When ordered WVSe1.5Te2.5 [P3m1, no. 156] (NM calculation) is calculated with DFT-PBE (remark: doubtful: it includes the strain energy of another functional's geometry), the energy difference E − EFM (reference initialized as FM) is 91.92 meV per V atom.

When VTaO4 [I-4m2, no. 119] (AFM, alternating (110) planes) is calculated with DFT (r2SCAN) (remark: doubtful: it includes the strain energy of another functional's geometry), the energy difference E − EFM (reference initialized as FM) is 119.0 meV per V atom.

We ran DFT (LDA) on VSi5C6 [P3m1, no. 156] (AFM, alternating (10-10) planes) (remark: doubtful: it includes the strain energy of another functional's geometry) and found that its energy difference E − EFM (reference initialized as FM) is -1.82 meV per V atom.

When InVSe4 [P21/c] (spins alternating (001) planes) is calculated with DFT (r2SCAN) (remark: doubtful: it includes the strain energy of another functional's geometry), the energy difference E − EFM (reference initialized as FM) is 187.0 meV per V atom.

When VNbO4 [Cmmm] (spins alternating (001) planes) is calculated with DFT (r2SCAN) (remark: doubtful: it includes the strain energy of another functional's geometry), the energy difference E − EFM (reference initialized as FM) is 82.35 meV per V atom.

We ran LDA+U on HfVO4 [P2_1, no. 4] (NM calculation) (remark: doubtful: it includes the strain energy of another functional's geometry) and found that its energy difference E − EFM (reference initialized as FM) is 833.9 meV per V atom.

We ran DFT (r2SCAN) on V2TaNbO8 [Imm2] (no spin) (remark: doubtful: it includes the strain energy of another functional's geometry) and found that its energy difference E − EFM (reference initialized as FM) is 785.4 meV per V atom.

When HfV2O6 [C222] (no spin) is calculated with rSCAN (remark: doubtful: it includes the strain energy of another functional's geometry), the energy difference E − EFM (reference initialized as FM) is 264.0 meV per V atom.